Simulation summary

- the reaction Ni(CH2CHCH2)(Cp)* → Ni(cyclo[CCHCHCHCH])(CH2CHCH2)* + H* on Al/Ni-terminated NiAl(110) precovered with 10.7 H per nm², 0.94 nm² cell: r2SCAN+rVV10//rev-vdW-DF2 (remark: the same calculation in rev-vdW-DF2 missed its lab check on clean surfaces' barriers) activation barrier from the adsorbed reactant 1.14 eV, energy of the transition state relative to the gas-phase reactant 0.53 eV, energy of the transition state less that on the clean surface, both relative to the gas 0.51 eV
- an extra Si atom in amorphous Ni50Ta50, relaxed from the largest voids, mean over sites: DFT-r2SCAN (remark: a learned potential made the glass) Bader charge of Si (at the easiest hop's saddle) -0.40 e, Bader volume of Si (at the easiest hop's saddle) 13.6 Å³, magnetic moment of Si (at the easiest hop's saddle) 0 μB, distance from Si to its nearest atom (at the easiest hop's saddle) 2.21 Å
- cubic SrTiO3 (Pm-3m), interstitial Pt, in the growth that favours it most, with chemical potentials relative to the elements of 0 eV for Pt: r2SCAN with HSE06 band edges (remark: a lower state may be missing; not checked against measurements) formation energy with Fermi level at valence band top (charge +4) -1.17 eV, formation energy with Fermi level at valence band top (charge +3) -0.60 eV, formation energy with Fermi level at valence band top (charge +2) 0.04 eV, formation energy with Fermi level in mid gap 3.37 eV
- amorphous InZnO_x (In/Zn = 1/3), Zn atom (bonded to 4 O; 3.38 Å from the defect) at an O vacancy with one H 3.2 Å away (charge -1; as H on metal; the missing O was bonded to 4 Zn; the metals nearest to the vacant site are Zn at 1.5 Å, Zn at 1.6 Å, Zn at 2.0 Å, Zn at 2.7 Å and Zn at 3.2 Å): LAK on r2SCAN geometries (remark: such values missed their lab check; a learned potential made the glass; it may ionize in a larger cell; metals trap two of the electrons, and in HSE06 such forms are almost never as stable as charge +1) quadrupole coupling C_Q of ⁶⁷Zn -12.2 MHz
- amorphous InZnO_x (In/Zn = 1/1), In atom (bonded to 5 O at 2.08 to 2.28 Å), melt-quench model no. 5, without defects: DFT-r2SCAN (remark: such values missed their lab check, which had only other elements; a learned potential made the glass) quadrupole coupling C_Q of ¹¹⁵In 248 MHz, field-gradient asymmetry η 0.36
- shorted FeCAP made of (111)-oriented Pca21 ZrO2 and Ru(0001) electrodes, 6 cation planes thick, hcp Ru strained to fit the film, abrupt single-domain model, polarization counted from cubic fluorite, with 1/2 F added for each outermost cation at its top interface, polarized away from the top interface: PBEsol on r2SCAN+rVV10 geometries (remark: not checked against measurements) out-of-plane electric field in the film (negative if it opposes the polarization) 1.2 MV/cm
- HfO2 (Pca21), W on Hf's site, net spin 0 μB at charge +2 and 1 μB at charge +1: DFT-HSE06 (remark: from an extrapolated curve; such barriers missed their lab check, and real ones can be far lower) classical capture barrier from the configuration-coordinate curves (electron capture at charge +2) 1.31 eV
- gaseous GaH3(OMe2), name: (dimethyl ether)trihydridogallium: G0W0@ωB97X-D3(BJ)//ωB97X-D3(BJ) (remark: not checked against measurements) binding energy of occupied level 8 (counted from the highest, with levels of like energy grouped) 17.4 eV, binding energy of occupied level 9 (counted from the highest, with levels of like energy grouped) 17.9 eV, binding energy of occupied level 10 (counted from the highest, with levels of like energy grouped) 22.4 eV, binding energy of occupied level 11 (counted from the highest, with levels of like energy grouped) 24.7 eV, binding energy of occupied level 12 (counted from the highest, with levels of like energy grouped) 25.1 eV, binding energy of occupied level 13 (counted from the highest, with levels of like energy grouped) 25.1 eV
- silicon-I, Zn_{Si}–F_{i} center, lowest formation energy configuration for each q: DD-r2SCAN (remark: the spin is unsure) lowest principal value of the elastic dipole (positive if it expands the crystal) (charge +1, Fermi level at the valence band top) 5.5 eV, middle principal value of the elastic dipole (positive if it expands the crystal) (charge +1, Fermi level at the valence band top) 5.5 eV, highest principal value of the elastic dipole (positive if it expands the crystal) (charge +1, Fermi level at the valence band top) 18.1 eV
- a-Si2N2O with coverages of 1.7 nm⁻² for NH2, 3.4 nm⁻² for OH and 3.4 nm⁻² for NH, etch step (*O)SiF3 + H2O(g) → *OH + SiF3(OH)(g) (H2O breaking the last Si-O back bond; once the site has reacted with 2 HF; the site also has a dative bond to *NH2), reactive Si, pre-reaction bond lengths F 1.64, F 1.64, F 1.67, N 1.74, O 1.77 Å, 1.77 Å bond broken, 1.18 nm² supercell: r2SCAN+rVV10 (remark: this method missed its lab check on barriers; a higher saddle may lie on the way; its edge-sharing tetrahedra may be unusually reactive; one patch of a glass that a learned potential made; one site of one small amorphous model; other bonds change too; the reference surface relaxed to a lower form; the surface is metastable, as it has a lower form) activation barrier (from the adsorbed state) 1.66 eV, transition-state energy (relative to the separated reactants) 1.08 eV, reverse barrier (from an intermediate) 1.80 eV
- bilayer of α-In2Se3-type In2Te3 (fourfold side up) on α-In2Se3-type In2Te3 (fourfold side down) in AbBcA CaBbC stacking, anion positions in capital letters, lowest atomic plane first: optB86b-vdW (remark: not checked against measurements; a layer's own planes slip at some shifts, so it may keep its form only by symmetry; sensitive to the choice of valence shells) energy relative to AbBcA BcAaB stacking 41.39 meV per unit cell, interlayer spacing between the facing atomic planes 3.134 Å
- bond cleavage in CH3OH* yielding CH2OH* and H* on the (211) facet of Rh after preadsorption of 1.7 C5H4Et per nm², lateral cell area: 1.78 nm²: harmonic transition-state theory on r2SCAN+rVV10//rev-vdW-DF2 (remark: the same calculation in rev-vdW-DF2 missed its lab check on clean surfaces' barriers; any barrier to entering the layer is left out; the slab's lower magnetic state isn't used) log10 of the reaction probability per collision from the gas (300 °C, if the layer doesn't block it) -0.2
- amorphous Ga-Zn oxide (Ga:Zn = 1:1), O atom (bonded to 2 Ga and 2 Zn; 3.87 Å from the defect) at interstitial H (charge +1; as a hydroxyl; nearest metals Ga at 2.4 Å, Zn at 2.5 Å, Ga at 2.6 Å, Zn at 3.1 Å and Zn at 3.1 Å): DFT-r2SCAN (remark: such values missed their lab check; a learned potential made the glass; includes a lasting rearrangement of the glass) quadrupole coupling C_Q of ¹⁷O 3.50 MHz, field-gradient asymmetry η 0.81
- EtSH adsorbed on GaN(0001), with three Cl for every four top Ga atoms, coverage 0.95 per nm², intact: r2SCAN+rVV10 (remark: the slab has an unscreened polarization field) net Bader charge on the adsorbate 0.02 e, vacuum level shift on adsorption 0.03 eV
- Ru(0001), with a quarter layer of O in hcp hollows (2×2), Cl atom (bonded to W, and to 2 Ru of the surface) of intact adsorbed WCl5, coverage 0.99 per nm²: r2SCAN on r2SCAN+rVV10 geometries Bader charge of Cl (ground state) -0.44 e, Bader charge of Cl (with the core hole, counting its charge) -0.01 e, adsorbate's gain of Bader electrons with the core hole (which overstates the charge transfer) 0.73
- atomic N adsorbed on fluorinated MgO(111), with 13.1 bridging F per nm², surface concentration 1.09E14 cm-2: HSE06-D3//r2SCAN+rVV10 (remark: not checked against measurements) adsorption energy (negative if bound) -0.08 eV, adsorption energy (against half a free N2 molecule) 4.83 eV